First-principles data

According to rev-vdW-DF2, the reaction Ni(iPr-amd)* → Ni(CH3CH(CH3)NC(CH2)NCH(CH3)CH3)* + H* on Si-terminated NiSi2(111) (iPr-amd: N,N'-diisopropylacetamidinate) (remark: this method missed its lab check; the barrier may be too low, as DFT didn't follow the whole path) has an energy barrier for the surface reaction from the adsorbed initial state of 1.50 eV.
According to optB88-vdW//rev-vdW-DF2, SiHCH3(ads) → CH3(ads) + SiH(ads) on Ni(111) (remark: the same calculation in rev-vdW-DF2 missed its lab check) has an energy barrier for the surface reaction from the adsorbed initial state of 1.00 eV.
At the rev-vdW-DF2 level, the surface dissociation step Ni(CH2CHCH2)2* + * → Ni(CH2CHCH2)(CH2CHCH)* + H* on Ni/Si-terminated NiSi(111) (remark: this method missed its lab check) shows an energy barrier for the surface reaction from the adsorbed initial state of 1.21 eV and an ETS relative to the gas-phase reactant of -1.99 eV.
At the optB88-vdW//rev-vdW-DF2 level, the surface dissociation step SiHCl2* + * → SiCl2* + H* on Co/Si-terminated CoSi(100) (remark: the same calculation in rev-vdW-DF2 missed its lab check; the top lies below the separated reactants or products) shows an energy barrier for the surface reaction from the adsorbed initial state of 0.20 eV.
According to rev-vdW-DF2, the elementary step CCCC* → 2C2* on IrAl(110) (Al/Ir-terminated) (remark: this method missed its lab check) has an energy barrier for the surface reaction from the adsorbed initial state of 1.41 eV.
According to RPBE//rev-vdW-DF2, the reaction SiH2F2* → SiH2F* + F* on Si-terminated TaSi2(10-12) has an energy barrier for the surface reaction from the adsorbed initial state of 0.58 eV and an ETS relative to the gas-phase reactant of 0.46 eV.
According to optB88-vdW//rev-vdW-DF2, the reaction cyclo[C(CH)CCCCHCH]* → cyclo[C(C)CCCCHCH]* + H* on Ru(10-15) (remark: the same calculation in rev-vdW-DF2 missed its lab check) has an energy barrier for the surface reaction from the adsorbed initial state of 0.69 eV.
According to rev-vdW-DF2, the reaction Ni(tmeda)* → Ni(CH3N(CH3)CH2CHN(CH3)CH3)* + H* on Ni-terminated δ-Ni2Si(100) (axes b < a < c) (tmeda: tetramethylethylenediamine) (remark: this method missed its lab check; the barrier may be too low, as DFT didn't follow the whole path) has an energy barrier for the surface reaction from the adsorbed initial state of 1.10 eV.
According to RPBE//rev-vdW-DF2, the surface dissociation step Al(CH3)BrCl* + * → Al(CH3)Br* + Cl* on Al/Sc-terminated Al3Sc(111) has an energy barrier for the surface reaction from the adsorbed initial state of 0.18 eV and an ETS relative to the gas-phase reactant of -0.73 eV.
According to rev-vdW-DF2, the elementary step Al(CH3)2Br* → Al(CH3)Br* + CH3* on Al-terminated γ-phase TiAl(110) (remark: this method missed its lab check; the saddle has no imaginary mode on a rigid slab) has an energy barrier for the surface reaction from the adsorbed initial state of 0.00 eV and an ETS relative to the gas-phase reactant of -1.34 eV.
According to r2SCAN+rVV10//rev-vdW-DF2, the reaction AlCl3F* → AlCl2F* + Cl* on Al-terminated Al3Ti(110) (remark: the same calculation in rev-vdW-DF2 missed its lab check) has an energy barrier for the surface reaction from the adsorbed initial state of 0.00 eV.
According to RPBE//rev-vdW-DF2, the decomposition of adsorbed AlH(N(CH3)3) into adsorbed Al(N(CH3)3) and an adsorbed H atom on Ir(111) (remark: a bond is so stretched that an adsorbate may be little more than its pieces) has an energy barrier for the surface reaction from the adsorbed initial state of 0.14 eV.
According to optB88-vdW//rev-vdW-DF2, the reaction Mo(C6H6)* → Mo(cyclo[CCHCHCHCHCH])* + H* on Mo(111) (remark: the same calculation in rev-vdW-DF2 missed its lab check) has an energy barrier for the surface reaction from the adsorbed initial state of 0.94 eV.
According to optB88-vdW//rev-vdW-DF2, the reaction Al(acac)I* → AlI* + acac* on Al/Ni-terminated NiAl(110) (acac: acetylacetonate) (remark: the same calculation in rev-vdW-DF2 missed its lab check) has an energy barrier for the surface reaction from the adsorbed initial state of 1.07 eV.
At the RPBE//rev-vdW-DF2 level, dissociation of adsorbed PtCl2 into adsorbed PtCl and an adsorbed Cl atom on Si-terminated PtSi(011) (axes b < a < c) (remark: the surface itself rearranges) shows an energy barrier for the surface reaction from the adsorbed initial state of 0.53 eV.
According to rev-vdW-DF2, the surface dissociation step RhF4* + * → RhF3* + F* on Al/Rh-terminated RhAl(110) (remark: this method missed its lab check; further bonds break past the saddle; the top lies below the separated reactants or products) has an energy barrier for the surface reaction from the adsorbed initial state of 0.43 eV.